Computed values

Task: estimate the HSE result for Zn₂Si₂P₃As [C2, No. 5].
Answer: calculated band gap 1.92 eV

Q: What does WC give for In₃Ga₂AlSb₆ [C222, No. 21]?
A: The calculated band gap is 0.00 eV.

Task: estimate the r2SCANh result for SrO (strontium monoxide) [F4̄3m, No. 216] (lattice fixed to that of BaO).
Answer: calculated band gap 3.15 eV
In the lab, unstrained SrO (Fm-3m) shows a band gap of 5.77 eV.

Task: estimate the HSE06+D3(BJ) result for ordered GeS₀.₅Se₁.₅ [Pm, No. 6].
Answer: calculated band gap 0.47 eV

Q: What does HISS give for PdNb₂Se₆ [C2/m, No. 12] (lattice fixed to that of PdNb₂S₆)?
A: The calculated band gap is 0.00 eV.

Task: estimate the B3PW91 result for YHBr2 [P63/mmc].
Answer: calculated band gap 4.97 eV

Q: What does HSE give for WPd₂Ag [P4/mmm, No. 123] (under biaxial strain of +1.5% in the (001) plane)?
A: The calculated band gap is 0.00 eV.

Q: What does GGA-PBEsol give for Ba₂Zn₂SiGe [P6̄m2, No. 187] (lattice fixed to that of Ba₂Zn₂SiSn)?
A: The calculated band gap is 0.00 eV.

Task: estimate the HSE result for LaCoSi [I41md].
Answer: calculated band gap 0.00 eV

Task: estimate the HSE result for ordered ScTe₀.₅S₀.₅ [R3m, No. 160].
Answer: calculated band gap 0.00 eV

Task: estimate the rVV10 result for YHS2 [Pmn21].
Answer: calculated band gap 2.20 eV

Q: What does GGA-PBEsol give for rock-salt calcium monoselenide [Fm3̄m, No. 225] (+1.5% [111] uniaxial strain)?
A: The calculated band gap is 1.85 eV.
Experiment gives unstrained CaSe (NaCl type, Fm-3m) a band gap of 3.85 eV (single crystal, 2 K, indirect, X conduction band to Γ valence band).

Q: What does HSE12+SOC give for TiHfCAs [P6₃mc, No. 186]?
A: The calculated band gap is 0.00 eV.

Task: estimate the HSE result for ZnCd₂O₃ [Cc, No. 9].
Answer: calculated band gap 1.28 eV

Q: What does LDA (VWN) give for NbNi₃ [Pmmn, No. 59] (under biaxial strain of +0.8% in the (010) plane)?
A: The calculated band gap is 0.00 eV.

Task: estimate the HSE result for KBO2 [C2/m].
Answer: calculated band gap 6.88 eV